formula & space group & system & functional & remark & result \\
\hline
rhombohedral Sb & R-3m & - & LDA (VWN) & doubtful: the k-mesh, or the interpolation on it, may be too coarse & average DOS within approximately ±0.4 eV of the Fermi level 0.173 states/eV per atom \\
orthorhombic Bi$_3$IrO$_7$ & Cmcm & chlorine atom occupying an oxygen lattice site (site 2 of 4), 1 in 28 & LDA & - & average DOS within approximately ±0.4 eV of the Fermi level 0.346 states/eV per atom \\
beta-W & - & substitutional lutetium ($\mathrm{Lu_{W}}$) (12-fold site), 1-in-32 replacement & PBEsol & - & average DOS within approximately ±0.4 eV of the Fermi level 0.534 states/eV per atom \\
Ta6WMo & I4/mmm & neutral W-on-Mo antisite, 32-atom cell & r2SCAN & - & average DOS within approximately ±0.4 eV of the Fermi level 1.042 states/eV per atom \\
Co2P & P-62m & Au substituting for Co (4-fold site), 1 in 18 & r2SCAN & doubtful & average DOS within approximately ±0.4 eV of the Fermi level 0.594 states/eV per atom; spin polarization around the Fermi energy -51.41 %; net μ$_{spin}$ per cell 8.407 μB; maximum spin magnetic moment on a single atom 1.394 μB \\
YbRh$_2$Si$_2$ & I4/mmm & - & HSE06 & - & average DOS within approximately ±0.4 eV of the Fermi level 0.299 states/eV per atom \\
TiCu$_3$ & Pm$\bar{3}$m & - & PBEsol & - & average DOS within approximately ±0.4 eV of the Fermi level 1.351 states/eV per atom; spin polarization around the Fermi energy 13.14 %; maximum spin magnetic moment on a single atom 0.527 μB \\
B2 TiRu & Pm-3m & Mn substituting for Ru, 1 in 16 & r²SCAN+rVV10 & doubtful: the average over energy may be far from the value at the Fermi level itself, and can even change the other way & average DOS within approximately ±0.4 eV of the Fermi level 0.239 states/eV per atom \\
LaAuCuGa$_2$ & Cmme & gold-site zinc ($\mathrm{Zn_{Au}}$), 1-in-6 replacement & r²SCAN+rVV10 & - & average DOS within approximately ±0.4 eV of the Fermi level 0.488 states/eV per atom \\
Pt$_3$Cu$_2$Al$_{10}$ & I4/mmm & copper-site cobalt ($\mathrm{Co_{Cu}}$), 1-in-4 replacement & HSE06 & - & average DOS within approximately ±0.4 eV of the Fermi level 0.335 states/eV per atom \\
Ti$_3$MoSi$_4$ & Cmc2$_1$ & neutral boron interstitial defect ($\mathrm{B_{i}}$), cell size N$_{atoms}$ = 32 & r2SCAN & - & average DOS within approximately ±0.4 eV of the Fermi level 0.529 states/eV per atom \\
IrRh$_3$ & Pmmm & - & optPBE-vdW & - & average DOS within approximately ±0.4 eV of the Fermi level 1.258 states/eV per atom \\
AlInB$_4$SbAs$_5$ & Cm & - & r2SCAN & doubtful & average DOS within approximately ±0.4 eV of the Fermi level 0.151 states/eV per atom \\
La$_2$YNi$_2$B$_2$N$_3$ & I4/mmm & nitrogen-site oxygen ($\mathrm{O_{N}}$) (next to 1 B), 1-in-15 replacement & PBEsol & - & average DOS within approximately ±0.4 eV of the Fermi level 0.406 states/eV per atom \\
1T-ZrTe$_2$ & P$\bar{3}$m1 & zirconium-site magnesium ($\mathrm{Mg_{Zr}}$), 1-in-9 replacement & r2SCAN & doubtful & average DOS within approximately ±0.4 eV of the Fermi level 0.263 states/eV per atom \\
Pd$_9$Cu$_2$Zn & P4/mmm & - & PBEsol & - & average DOS within approximately ±0.4 eV of the Fermi level 0.905 states/eV per atom \\